We ran r2SCAN meta-GGA on Sr2CaPbTe4 (P2/m) (+1% uniaxial strain along [001]) (remark: without LO-TO splitting) and found that its highest optical phonon frequency at Γ is 173 1/cm.